wurtzite gallium(III) nitride (under +3% shear between [0001] and [1-100]) was studied in BEEF-vdW, where its energy relative to the unstrained cell equals 2.940 meV/atom and its shear stress equals 2.641 GPa.

Within PET-OMAD-S (machine-learned potential), B1 lead(II) selenide (-2.4% isotropic strain within the (110) plane) is found to have an energy relative to the unstrained cell of 8.895 meV/atom and a mean in-plane stress, positive in tension of -2.178 GPa.

α-Bi2SeO5 [Aem2] (+1.5% isotropic strain within the (001) plane) was studied in r²SCAN+D3(BJ), where its energy relative to the unstrained cell equals 1.828 meV/atom and its mean in-plane stress, positive in tension equals 1.199 GPa.

CsSnGaF6 [P1] (-3.6% uniaxial strain along [001], other dimensions held) was studied in PBEsol, where its energy relative to the unstrained cell equals 1.465 meV/atom and its uniaxial stress, positive in tension equals -0.725 GPa.

Within PBEsol, GeSi2 [I41/amd] (uniaxially strained by -2% along [100]) is found to have an energy relative to the unstrained cell of 4.111 meV/atom and a uniaxial stress, positive in tension of -3.147 GPa.

Within SCAN, zinc-blende MgSe [F-43m] (-1.5% biaxial strain in the (110) plane) is found to have an energy relative to the unstrained cell of 3.242 meV/atom and a mean in-plane stress, positive in tension of -1.249 GPa.

Within MACE-MPA-0+D3(BJ) (machine-learned potential), LiThNSe [R-3m] (under +2.25% shear between [11-20] and [1-100]) is found to have an energy relative to the unstrained cell of 1.325 meV/atom and a shear stress of 1.005 GPa.

CuNbO3 [C2/m] (+3% (100) biaxial strain, out-of-plane dimension fixed) was studied in r2SCAN, where its energy relative to the unstrained cell equals 14.81 meV/atom and its mean in-plane stress, positive in tension equals 5.791 GPa.

Within PBEsol, K2CoF2Br2 [C2/m] (+2% (001) biaxial strain, out-of-plane dimension fixed) (remark: doubtful: two programs disagree under PBEsol) is found to have an energy relative to the unstrained cell of 3.346 meV/atom.

Within r2SCAN, rocksalt sodium fluoride (-3% isotropic strain within the (111) plane) is found to have an energy relative to the unstrained cell of 7.190 meV/atom and a mean in-plane stress, positive in tension of -3.370 GPa.

cubic aluminium arsenide (+1.5% (110) biaxial strain, out-of-plane dimension fixed) was studied in rSCAN, where its energy relative to the unstrained cell equals 5.684 meV/atom and its mean in-plane stress, positive in tension equals 2.630 GPa.

CdO [Fm-3m] (-1.2% biaxial strain in the (001) plane) was studied in PET-OMat-S (machine-learned potential), where its energy relative to the unstrained cell equals 2.229 meV/atom and its mean in-plane stress, positive in tension equals -2.195 GPa.

Within AM05, 3C-carborundum [F-43m] (+1.5% (110) biaxial strain, out-of-plane dimension fixed) is found to have an energy relative to the unstrained cell of 8.151 meV/atom and a mean in-plane stress, positive in tension of 8.266 GPa.

Within PET-OMat-S+D3(BJ) (machine-learned potential), AlB4N5 [Imm2] (+2% (001) biaxial strain, out-of-plane dimension fixed) is found to have an energy relative to the unstrained cell of 12.34 meV/atom and a mean in-plane stress, positive in tension of 14.30 GPa.

Within r2SCAN, Cu2Ga2STe3 [C2] (+5.4% shear strain between [100] and [010]) is found to have an energy relative to the unstrained cell of 9.573 meV/atom and a shear stress of 2.278 GPa.

LiScAlBiO6 [R3] (uniaxially strained by +3% along [1-100]) was studied in PBEsol, where its energy relative to the unstrained cell equals 5.222 meV/atom and its uniaxial stress, positive in tension equals 5.000 GPa.